Simulation summary

crystal	functional	remark	result
body-centered tetragonal In (101) on top of α-Ge3N4 (10-10)	r2SCAN+rVV10	this method failed a lab check: work of separation	interfacial work of separation 1.81 J m⁻²
Ca (111) bonded to B-ended W2B (001)	r2SCAN+rVV10	-	interfacial work of separation 2.37 J m⁻²; W_ad (capped at 2γ_metal) 1.12 J m⁻²; contact angle 0 degrees; vertical distance across the interface 1.81 angstrom